Calculated properties

[hybrid DFT (HSE06)] CsI₂ (C2/m): calculated direct band gap = 2.657 eV